{"compound": "CaMgSe2", "space_group": "Cmcm", "method": "PET-OMAD-S+D3(BJ) (machine-learned potential)", "lowest zone-center optical phonon frequency (negative if imaginary) [1/cm]": 65.07}
{"compound": "Al₃Ba₃Ge₂SbO₁₄", "space_group": "P321", "method": "SevenNet-l3i5+D3(BJ) (machine-learned potential)", "lowest zone-center optical phonon frequency (negative if imaginary) [1/cm]": 87.35}